Computed values

- NbTaLi2O6 in C2, monoclinic: r2SCAN mean electron mass 1.82 electron masses
- Pb6SSe3Te2 in Pm, monoclinic, uniaxial [001] strain of -1.5%: PET-OMat-S (machine-learned potential) volume 31 Å³ per atom
- Pt2Co3W5 in P4/mmm, tetragonal, [001], [100] shear strain component = +4.5%: PBE theoretical band gap 0.0 eV
- Al2GaInS5O in P1, triclinic, +3% (001) biaxial strain: PBE+rVV10L theoretical band gap 0.9 eV